Computed values

HgTeI (space group C2/m, No. 12) by r2SCAN+rVV10 → electric field gradient Vzz at Te 51.5 ×10²¹ V/m², Te quadrupolar asymmetry parameter ηQ 0.54, electric field gradient Vzz at I -43.5 ×10²¹ V/m², I quadrupolar asymmetry parameter ηQ 0.58, absolute value of the nuclear quadrupole coupling constant of iodine 724 MHz, maximum iodine nuclear quadrupole resonance (NQR) frequency 205 MHz
MnCl3 (space group P-1) by r2SCAN+U+rVV10 → formation energy from the elements -1.3 eV/atom
MoO2(TeO3) (space group P2_1/c, No. 14) by r2SCAN+SOC → magnitude of the valence-band spin splitting 0.00 meV, linear-in-k valence-band spin-splitting parameter 0.00 eV Å, conduction band spin-splitting energy 0.00 meV, spin-splitting coefficient αCB 0.00 eV Å
LaRhPtGe2 (space group P4/nmm, No. 129) by DFT-r2SCAN → unscreened Drude plasma energy 3.89 eV, minimum unscreened plasma energy over polarizations 1.53 eV, lowest plasmon energy ħω_pl 13.77 eV, fraction of incident sunlight absorbed by an opaque specimen 44 %, T_lum (film thickness 10 nm) 29 %, width of the hyperbolic region 0.00 eV
La2Ir3AgGe4 (space group P-4m2) by DFT-r2SCAN → electric field gradient Vzz at La 5.15 ×10²¹ V/m², La quadrupolar asymmetry parameter ηQ 0.88, absolute value of the nuclear quadrupole coupling constant of lanthanum 25.6 MHz, maximum lanthanum nuclear quadrupole resonance (NQR) frequency 5.03 MHz, electric field gradient Vzz at Ag 7.21 ×10²¹ V/m², Ag quadrupolar asymmetry parameter ηQ 0.00
K2MnBr5 (space group I4mm) by r2SCAN+U+rVV10 → hole effective density of states (Nv) at 300 K 1.2e+20 cm^-3, energy separation to the next valence band of the same spin 0.05 eV, magnitude of the VBM offset between spin channels 0.30 eV
Cs4AgAuBr2 (space group I4/mmm, No. 139) by r2SCAN+SOC → magnitude of the valence-band spin splitting 0.00 meV, linear-in-k valence-band spin-splitting parameter 0.00 eV Å, conduction band spin-splitting energy 0.00 meV, spin-splitting coefficient αCB 0.00 eV Å
Sr5V3O12(O2) (space group P6_3/m, No. 176) by DFT-r2SCAN → electric field gradient Vzz at V -2.39 ×10²¹ V/m², V quadrupolar asymmetry parameter ηQ 0.19, absolute value of the nuclear quadrupole coupling constant of vanadium 3.00 MHz, maximum vanadium nuclear quadrupole resonance (NQR) frequency 0.641 MHz